Computed values

According to rVV10, Co3RhO8 in R-3m (remark: doubtful) has a Voigt–Reuss–Hill shear modulus of 31.71 GPa, a VRH Young's modulus of 84.31 GPa, a c11 of 304.9 GPa, a c12 of 108.3 GPa, a c13 of 25.03 GPa and a c33 of 61.10 GPa. According to MACE-MPA-0 (machine-learned potential), InGa3AsBi3 in Amm2 has a Voigt–Reuss–Hill shear modulus of 16.49 GPa, a VRH Young's modulus of 43.77 GPa, a ν_VRH of 0.327, a longitudinal sound velocity vl (polycrystalline) of 3.103 km/s, a speed of sound (shear waves, polycrystal) of 1.573 km/s and a θD from the mean sound velocity of 165.4 K. At the PET-OMat-S (machine-learned potential) level, Ga₅P₄Sb in I4̄ shows a Voigt–Reuss–Hill shear modulus of 44.35 GPa, a VRH Young's modulus of 108.8 GPa, a c11 of 116.7 GPa, a c12 of 35.90 GPa, a c13 of 45.49 GPa and a c33 of 108.4 GPa. At the MACE-MPA-0+D3(BJ) (machine-learned potential) level, Be₄TeS₃ in Pm shows a Voigt–Reuss–Hill shear modulus of 20.61 GPa, a VRH Young's modulus of 51.14 GPa, an ω_max(Γ) of the simulation cell of 577.3 1/cm, a mixing energy relative to BeTe and BeS in the R3̄m structure of 53.93 meV/atom and a ν_VRH of 0.241. At the PET-OMat-S (machine-learned potential) level, HfZr₂Ti₆CN₂ in Cm shows a Voigt–Reuss–Hill shear modulus of 65.35 GPa, a VRH Young's modulus of 168.0 GPa, an ω_max(Γ) of the simulation cell of 645.1 1/cm, a mixing energy relative to Zr₃Ti₆CN₂ and Hf₃Ti₆CN₂ in the C2/m structure of -0.841 meV/atom, a ν_VRH of 0.285 and a longitudinal sound velocity vl (polycrystalline) of 5.919 km/s. According to SevenNet-0 (machine-learned potential), ZnRhIn₂ in P4/mmm has a Voigt–Reuss–Hill shear modulus of 6.57 GPa, a VRH Young's modulus of 19.29 GPa, a c11 of 118.1 GPa, a c12 of 79.64 GPa, a c13 of 101.1 GPa and a c33 of 120.8 GPa. At the SevenNet-l3i5+D3(BJ) (machine-learned potential) level, Zr₂SnS₆ in C2/m shows a Voigt–Reuss–Hill shear modulus of 23.07 GPa, a VRH Young's modulus of 58.22 GPa, an ω_max(Γ) of the simulation cell of 336.8 1/cm and a ν_VRH of 0.262. At the DFT (PBEsol) level, Cs₂ZrCl₄Br₂ in C2/m shows a Voigt–Reuss–Hill shear modulus of 5.40 GPa, a VRH Young's modulus of 14.08 GPa, a ν_VRH of 0.303, a longitudinal sound velocity vl (polycrystalline) of 2.239 km/s and a speed of sound (shear waves, polycrystal) of 1.189 km/s. At the DFT (PBEsol) level, Na₂MoO₂Se₂ in C2/c shows a Voigt–Reuss–Hill shear modulus of 4.77 GPa, a VRH Young's modulus of 12.68 GPa, a ν_VRH of 0.331, a longitudinal sound velocity vl (polycrystalline) of 2.272 km/s and a speed of sound (shear waves, polycrystal) of 1.143 km/s. At the PET-OMat-S (machine-learned potential) level, TiRuNiZn in Pmmm shows a Voigt–Reuss–Hill shear modulus of 78.41 GPa, a VRH Young's modulus of 205.6 GPa, a ν_VRH of 0.311, a longitudinal sound velocity vl (polycrystalline) of 5.804 km/s, a speed of sound (shear waves, polycrystal) of 3.039 km/s and a θD from the mean sound velocity of 426.6 K. According to DFT (PBEsol), ZrPtSi in Pnma has a Voigt–Reuss–Hill shear modulus of 110.3 GPa, a VRH Young's modulus of 279.6 GPa, a ν_VRH of 0.267, a longitudinal sound velocity vl (polycrystalline) of 5.663 km/s, a speed of sound (shear waves, polycrystal) of 3.192 km/s and a θD from the mean sound velocity of 418.9 K. According to PET-OMAD-S (machine-learned potential), BaSrMg₄As₄ in C2/m has a Voigt–Reuss–Hill shear modulus of 32.96 GPa, a VRH Young's modulus of 80.07 GPa, an ω_max(Γ) of the simulation cell of 296.0 1/cm, a mixing energy relative to BaMg₂As₂ and SrMg₂As₂ in the P3̄m1 structure of 5.327 meV/atom, a ν_VRH of 0.215 and a longitudinal sound velocity vl (polycrystalline) of 4.740 km/s. At the DFT (PBEsol) level, AgHg₂InTe₄ in I4̄2m shows a Voigt–Reuss–Hill shear modulus of 14.24 GPa, a VRH Young's modulus of 38.51 GPa, a c11 of 54.47 GPa, a c12 of 37.69 GPa, a c13 of 37.78 GPa and a c33 of 54.06 GPa. According to DFT (LDA), BiSb₇ in R3m has a Voigt–Reuss–Hill shear modulus of 26.96 GPa, a VRH Young's modulus of 67.05 GPa, an ω_max(Γ) of the simulation cell of 151.1 1/cm, a mixing energy relative to Bi and Sb in the R3̄m structure of 3.609 meV/atom, a ν_VRH of 0.243 and a longitudinal sound velocity vl (polycrystalline) of 3.316 km/s. At the PET-OMat-S (machine-learned potential) level, TiMoCu₂Ge₄ in P4mm shows a Voigt–Reuss–Hill shear modulus of 51.35 GPa, a VRH Young's modulus of 135.3 GPa, a c11 of 164.4 GPa, a c12 of 120.2 GPa, a c13 of 93.30 GPa and a c33 of 170.1 GPa. According to SevenNet-0 (machine-learned potential), SrLaAg2Ga2 in P-3m1 has a Voigt–Reuss–Hill shear modulus of 15.34 GPa, a VRH Young's modulus of 41.09 GPa, a c11 of 80.26 GPa, a c12 of 43.19 GPa, a c13 of 30.25 GPa and a c33 of 43.80 GPa.